Simulation summary

[DFT-PBEsol] Co3Fe in Pm-3m, on the lattice of Pt3Fe: mean nearest-neighbour distance = 2.726 Å, Co-site bond length averaged over the 12 nearest neighbours = 2.726 Å
[DFT-PBE] NaBaZrBiO6 in F-43m, +2.4% biaxial strain in the (001) plane, other dimensions held: mean nearest-neighbour distance = 2.289 Å, minimum first-shell distance around Ba = 3.002 Å, maximum first-shell bond length around barium = 3.037 Å
[DFT-r2SCAN] AlBNSb in Cm, no. 8, -2.25% uniaxial strain along [010], other dimensions held: mean nearest-neighbour distance = 1.855 Å, minimum first-shell distance around Sb = 2.228 Å, maximum first-shell bond length around antimony = 2.248 Å
[DFT-PBE] HfSiO₄ in F4̄3m, no. 216, on the lattice of GeSiO4: mean nearest-neighbour distance = 1.578 Å, Hf-site bond length averaged over the 4 nearest neighbours = 1.817 Å